DFT results

An In atom (neighbours O at 2.06, 2.08, 2.12, 2.16 and 2.24 Å; nearest metal Ga at 3.13 Å; 4.81 Å from the defect) at an O vacancy holding one H (charge 0; as H on metal; the missing O was bonded to 1 In, 1 Ga and 2 Zn; nearest metals Ga at 2.0 Å, In at 2.1 Å, Zn at 2.1 Å, Ga at 2.9 Å and Zn at 3.3 Å) in amorphous InGaZnO₄ quenched at 3 K/ps was studied in r²SCAN (remark: a learned potential made the glass; this form is never the stable one in HSE06), where its l = 0 component of the spin population in the atom's PAW augmentation sphere equals 0.001 electrons, its p-orbital spin population in the atom's PAW sphere equals 0.001 electrons and its net spin of d character in the atom's projector augmented-wave sphere equals 0.000 electrons.